SCAN+rVV10 predicts that the (100) SrMgIn$_3$ surface (I$\bar{4}$m2) (film 9.3 angstroms in thickness) (remark: doubtful: it includes the strain energy of another functional's geometry) has a surface energy per unit area of 0.8 J m⁻².
HSE06 hybrid DFT predicts that the (110) surface of MnCo5 (P4/mmm) (6.9 Å film) (remark: doubtful: it includes the strain energy of another functional's geometry) has a surface energy per unit area of 1.0 J m⁻².
r2SCAN+SOC predicts that the (11$\bar{2}$0) Ba$_2$PI surface (R$\bar{3}$m) (film 11.7 angstroms in thickness) (remark: doubtful: it includes the strain energy of another functional's geometry) has a surface energy per unit area of 0.6 J m⁻².
DFT (PBEsol) gives the (100) YRu$_2$CP surface (Cmcm) (film 3.7 angstroms in thickness) a surface energy per unit area of 2.1 J m⁻².
DFT (PBEsol) predicts that the (110) IrRh$_2$Pt surface (P4/mmm) (film 5.7 angstroms in thickness) has a surface energy per unit area of 2.8 J m⁻².
r2SCAN+rVV10 gives the (100) β-AgGaO$_2$ surface (film 13.6 angstroms in thickness) (remark: doubtful: it includes the strain energy of another functional's geometry) a surface energy per unit area of 1.2 J m⁻².
MACE-MPA-0 (machine-learned potential) gives the (100) surface of WMoCr (P4/nmm) (6.1 Å film) a surface energy per unit area of 3.2 J m⁻².
HSE06 hybrid DFT gives the (0001) Ti$_3$Nb$_2$Al$_2$ surface (R$\bar{3}$m) (film 6.7 angstroms in thickness) (remark: doubtful: it includes the strain energy of another functional's geometry) a surface energy per unit area of 2.4 J m⁻².
r2SCAN+SOC predicts that the (11$\bar{2}$0) Hf$_2$ZrSiC$_4$ surface (P3m1) (film 3.5 angstroms in thickness) (remark: doubtful: it includes the strain energy of another functional's geometry) has a surface energy per unit area of 1.6 J m⁻².
r2SCAN meta-GGA predicts that the (001) Nb$_6$Mo$_5$Cu surface (Immm) (film 13.5 angstroms in thickness) has a surface energy per unit area of 2.8 J m⁻².
r2SCAN meta-GGA gives the (001) Cs$_2$MgCl$_4$ surface (I4/mmm) (film 8.4 angstroms in thickness) a surface energy per unit area of 0.1 J m⁻².
HISS+SOC gives the (100) surface of layered perovskite Sr2RuO4 (I4/mmm) (5.7 Å film) (remark: doubtful: it includes the strain energy of another functional's geometry) a surface energy per unit area of 1.3 J m⁻².
HSE06 hybrid DFT predicts that the (001) BaHfSe$_3$ surface (Cmcm) (film 13.0 angstroms in thickness) has a surface energy per unit area of 0.4 J m⁻².
r2SCAN+D3(BJ)-ATM predicts that the (11$\bar{2}$0) MgPt$_2$Zn$_2$Ga$_2$ surface (R$\bar{3}$m) (film 6.5 angstroms in thickness) (remark: doubtful: it includes the strain energy of another functional's geometry) has a surface energy per unit area of 1.3 J m⁻².
PET-OMat-S (machine-learned potential) gives the (110) Hf$_2$TaNi surface (P4/mmm) (film 8.8 angstroms in thickness) a surface energy per unit area of 1.7 J m⁻².
r2SCAN meta-GGA gives the (100) surface of Cu3Al5 (C2/m) (13.9 Å film) a surface energy per unit area of 1.2 J m⁻².
DFT (PBEsol) predicts that the (001) surface of Au4Ag3In2 (C2/m) (8.4 Å film) has a surface energy per unit area of 1.1 J m⁻².
r2SCAN meta-GGA gives the (100) ordered In$_{0.2}$Al$_{0.8}$As$_{0.6}$Sb$_{0.4}$ surface (C2) (film 18.8 angstroms in thickness) a surface energy per unit area of 1.2 J m⁻².
HSE06 hybrid DFT gives the (100) Ba$_4$PBiO surface (I4mm) (film 10.2 angstroms in thickness) (remark: doubtful: it includes the strain energy of another functional's geometry) a surface energy per unit area of 0.4 J m⁻².
BLYP predicts that the (010) surface of TaPt2 (Immm) (9.8 Å film) (remark: doubtful: it includes the strain energy of another functional's geometry) has a surface energy per unit area of 2.0 J m⁻².
DFT (PBEsol) predicts that the (100) Cu$_8$Si surface (I4/mmm) (film 3.8 angstroms in thickness) has a surface energy per unit area of 1.9 J m⁻².
r2SCAN meta-GGA gives the (100) KInTe$_2$ surface (I4/mcm) (film 17.1 angstroms in thickness) a surface energy per unit area of 0.2 J m⁻².
HSE03+SOC predicts that the (010) ordered Cs$_{0.5}$Rb$_{0.5}$InO surface (Cm) (film 5.3 angstroms in thickness) (remark: doubtful: it includes the strain energy of another functional's geometry) has a surface energy per unit area of 0.2 J m⁻².
WC predicts that the (110) Pb$_3$Sn$_2$S$_3$Se$_2$ surface (I4mm) (film 5.9 angstroms in thickness) (remark: doubtful: it includes the strain energy of another functional's geometry) has a surface energy per unit area of 0.2 J m⁻².
DFT-LDA predicts that the (11$\bar{2}$0) YNbN$_2$ surface (P6$_3$/mmc) (film 7.9 angstroms in thickness) (remark: doubtful: it includes the strain energy of another functional's geometry) has a surface energy per unit area of 3.0 J m⁻².
DFT (PBEsol) gives the (11$\bar{2}$0) Au$_2$InSn surface (R3m) (film 4.0 angstroms in thickness) a surface energy per unit area of 0.7 J m⁻².
HSE06 hybrid DFT predicts that the (010) surface of MgAu3Zn4 (C2/m) (7.3 Å film) (remark: doubtful: it includes the strain energy of another functional's geometry) has a surface energy per unit area of 1.1 J m⁻².
r2SCAN meta-GGA predicts that the (100) Cs$_2$CaI$_4$ surface (I4/mmm) (film 6.0 angstroms in thickness) has a surface energy per unit area of 0.1 J m⁻².
DFT (PBEsol) predicts that the (110) surface of Cd2ZnSSe2 (Cmc21) (12.4 Å film) has a surface energy per unit area of 0.7 J m⁻².
r2SCAN meta-GGA gives the (11-20) surface of Be6NiZn (R-3m) (7.3 Å film) a surface energy per unit area of 1.8 J m⁻².
optB88-vdW predicts that the (11-20) surface of HgZn3Se4 (P3m1) (6.1 Å film) (remark: doubtful: it includes the strain energy of another functional's geometry) has a surface energy per unit area of 0.4 J m⁻².
HSE06 hybrid DFT predicts that the (100) Ti$_2$Pd$_2$Ag surface (P4/mbm) (film 11.1 angstroms in thickness) (remark: doubtful: it includes the strain energy of another functional's geometry) has a surface energy per unit area of 2.0 J m⁻².